At the r²SCAN level, V₄GaSiC₂ [P6̄m2, No. 187] shows an electric field gradient Vzz at Ga of -12.4 ×10²¹ V/m², a ηQ(Ga) of 0.00, a magnitude of the Ga quadrupole coupling constant of 51.5 MHz, a max. NQR freq. (Ga) of 25.7 MHz, an electric field gradient Vzz at Si of -6.98 ×10²¹ V/m² and a ηQ(Si) of 0.00. According to r²SCAN, Pd₈In₂S [P4/mmm, No. 123] has a L* value of 83, a CIE 1976 a* coordinate of 0.00, a CIELAB b* (+ yellow, − blue) of 5 and a CIE 1976 a,b chroma of 5. At the r²SCAN level, Fe6IrGe [R-3m] shows an absorption cross section per unit volume of a small sphere in water from 400 to 700 nm of 16 μm²/μm³ and an absorption cross section per unit volume of a small sphere in water from 700 to 1350 nm of 4.5 μm²/μm³. At the r²SCAN level, Ca₃ScPt₄ [P4/mmm, No. 123] shows a stiffness coefficient c11 of 112 GPa, a stiffness coefficient c12 of 82.4 GPa, a stiffness coefficient c13 of 70.3 GPa, a stiffness coefficient c33 of 125 GPa, a stiffness coefficient c44 of 40.1 GPa and a stiffness coefficient c66 of 41.4 GPa.